Simulation summary

When Rb$_{2}$MnV$_{2}$O$_{6}$Cl$_{2}$ (Cm) is calculated with r²SCAN+U, the computed smallest direct band-gap energy E$_{g}$,dir is 2.44 eV.

We ran r²SCAN on NaLi2AlF6 (P42/n) and found that its computed smallest direct band-gap energy E$_{g}$,dir is 9.08 eV.